DFT results

hexagonal gallium nitride, -1% uniaxial strain along [0001] by PBEsol (remark: doubtful) -> σ_uniaxial (tensile > 0) -3.306 GPa
Au1 Li3 (Fm-3m), +1.5% uniaxial strain along [001] by PBEsol -> σ_uniaxial (tensile > 0) 0.095 GPa